compound; system; method; remark; core-level C 1s binding-energy shift (relative to C bonded to 3 H and C in gaseous SiH2(NHtBu)2) [eV]; initial-state part of the C 1s shift (relative to C bonded to 3 H and C in gaseous SiH2(NHtBu)2) [eV]
amorphous SiO₂ with 4.1 OH groups/nm²; "C atom (in a molecule with no bond to the surface; bonded to 3 H and C; one of 6 alike) of intact adsorbed SiH2(NHtBu)2, coverage 0.69 × 10¹⁴ cm⁻²"; r²SCAN ΔSCF on r²SCAN+rVV10 geometries; "not checked against measurements; one small patch, and a learned potential made the glass; the surface is metastable, as it has a lower form"; -0.28; 0.29